Calculations on ZrGeTe in P4/nmm with r²SCAN+rVV10 yield an ionisation energy of a free-standing layer of 4.82 eV, a vacuum level offset ΔE_vac between the two sides of an isolated layer of 0.00 eV, a calculated Eg(monolayer) − Eg(bulk) of 0.00 eV, a net sheet magnetisation of a free-standing layer of 0 μB per nm² and an exfoliation energy normalised by in-plane area of 29.3 meV/Å². Calculations on UNBr in R-3m with r²SCAN+D4 yield an ionisation energy of a free-standing layer of 5.10 eV, a vacuum level offset ΔE_vac between the two sides of an isolated layer of 0.00 eV, a calculated Eg(monolayer) − Eg(bulk) of 0.00 eV, a net sheet magnetisation of a free-standing layer of 31.4 μB per nm² and an exfoliation energy normalised by in-plane area of 13.1 meV/Å².